[HSE06] CaEuF4 (space group #141): calculated E_g = 2.70 eV
[HSE06] YAc2AlO6 (space group #148): formation energy = -3.42 eV per atom